Simulation summary

low quartz (silicon(IV) oxide), interstitial oxygen next to an arsenic dopant on a silicon site, charge 0, spin 1/2, about C1 symmetry, nucleus: O with 1 Si at 1.62 Å and 1 As at 1.78 Å, 2.2 Å from the atom with the most spin by DD-PBE0 on HSE06 geometries → ¹⁷O isotropic hyperfine coupling constant -23.0 MHz, ¹⁷O dipolar hyperfine coupling T (A∥ = a_iso + 2T) -25.0 MHz, quadrupolar coupling constant χ of oxygen-17 -6.83 MHz, net unpaired spin inside the atomic Voronoi polyhedron 0.125 electrons
monoclinic hafnium(IV) oxide, lithium interstitial, charge 0, spin 1/2, about C1 symmetry, nucleus: O with 4 Hf at 2.13 to 2.25 Å, 3.82 Å from the atom with the most spin by r2SCAN on HSE06 geometries (remark: this charge is never the stable one; in a test radical the isotropic part was over 25% off the all-electron value) → ¹⁷O isotropic hyperfine coupling constant -5.94 MHz, ¹⁷O dipolar hyperfine coupling T (A∥ = a_iso + 2T) -3.61 MHz